HSE06 hybrid DFT gives rhombohedral NaAg₂MnBr₆ (space group R3) a size of the largest magnetic moment inside any manganese atomic sphere of 4.55 μ_B and a size of the largest magnetic moment inside any silver atomic sphere of 0.17 μ_B.

HSE06 hybrid DFT gives Cu3Ni4ZrO12 (space group Im-3) a size of the largest magnetic moment inside any nickel atomic sphere of 1.21 μ_B and a size of the largest magnetic moment inside any copper atomic sphere of 0.24 μ_B.

HSE06 hybrid DFT gives monoclinic RbK₂CeCl₆ (space group P2₁/c) a size of the largest magnetic moment inside any cerium atomic sphere of 0.98 μ_B.

HSE06 hybrid DFT predicts that trirutile LiNiFeF₆ (space group P4₂nm) has a size of the largest magnetic moment inside any iron atomic sphere of 4.13 μ_B and a size of the largest magnetic moment inside any nickel atomic sphere of 1.75 μ_B.

HSE06 hybrid DFT gives monoclinic Ba₂NiPoO₆ (space group C2/m) a size of the largest magnetic moment inside any nickel atomic sphere of 1.67 μ_B.

HSE06 hybrid DFT predicts that CuMg3O4 (space group Cmmm) has a size of the largest magnetic moment inside any copper atomic sphere of 0.76 μ_B.

HSE06 hybrid DFT predicts that tetragonal SrAuF₄ (space group I4/mcm) has a size of the largest magnetic moment inside any gold atomic sphere of 0.61 μ_B.

HSE06 hybrid DFT predicts that rhombohedral MnFe₂Sb₂(PO₄)₆ (space group R3̄) has a size of the largest magnetic moment inside any manganese atomic sphere of 4.44 μ_B and a size of the largest magnetic moment inside any iron atomic sphere of 4.08 μ_B.

HSE06 hybrid DFT gives triclinic Ag₅O₂(PO₄)₂ (space group P1̄) a size of the largest magnetic moment inside any silver atomic sphere of 0.45 μ_B.

HSE06 hybrid DFT predicts that monoclinic Fe₂PoBr₈ (space group C2/m) has a size of the largest magnetic moment inside any iron atomic sphere of 3.49 μ_B.

HSE06 hybrid DFT predicts that cubic K₃MoF₆ (space group Fm3̄m) has a size of the largest magnetic moment inside any molybdenum atomic sphere of 1.73 μ_B.

HSE06 hybrid DFT gives tetragonal NiPtPoO₆ (space group P4₂nm) a size of the largest magnetic moment inside any nickel atomic sphere of 1.67 μ_B.

HSE06 hybrid DFT gives rhombohedral MgMn₂(BO₃)₂ (space group R3̄) a size of the largest magnetic moment inside any manganese atomic sphere of 4.17 μ_B.

HSE06 hybrid DFT gives monoclinic CuMg₅O₆ (space group C2/m) a size of the largest magnetic moment inside any copper atomic sphere of 0.75 μ_B.

HSE06 hybrid DFT gives rhombohedral Mg₂NbMoO₆ (space group R3) a size of the largest magnetic moment inside any molybdenum atomic sphere of 1.68 μ_B.

HSE06 hybrid DFT predicts that monoclinic Ca₂NbVO₆ (space group P2₁/c) has a size of the largest magnetic moment inside any vanadium atomic sphere of 1.49 μ_B.

HSE06 hybrid DFT gives TlSrCrF6 (space group Imma) a size of the largest magnetic moment inside any chromium atomic sphere of 2.41 μ_B.

HSE06 hybrid DFT gives orthorhombic CsMnZrF₇ (space group Cmcm) a size of the largest magnetic moment inside any manganese atomic sphere of 4.32 μ_B.

HSE06 hybrid DFT gives CePdAsO (space group P4/nmm) a size of the largest magnetic moment inside any cerium atomic sphere of 0.91 μ_B.

HSE06 hybrid DFT predicts that monoclinic Y₂NiFeO₆ (space group P2₁/c) has a size of the largest magnetic moment inside any iron atomic sphere of 3.78 μ_B and a size of the largest magnetic moment inside any nickel atomic sphere of 1.44 μ_B.

HSE06 hybrid DFT gives monoclinic LiMoF₄ (space group P2₁/c) a size of the largest magnetic moment inside any molybdenum atomic sphere of 1.70 μ_B.

HSE06 hybrid DFT predicts that monoclinic NaMn₆(P₃O₁₀)(P₂O₇)₂ (space group P2₁/m) has a size of the largest magnetic moment inside any manganese atomic sphere of 4.28 μ_B.

HSE06 hybrid DFT gives monoclinic Sr₂CaNbO₆ (space group C2/m) a size of the largest magnetic moment inside any oxygen atomic sphere of 0.26 μ_B.

HSE06 hybrid DFT predicts that CH7ClCuN2O6 (space group Pnma) has a size of the largest magnetic moment inside any copper atomic sphere of 0.73 μ_B.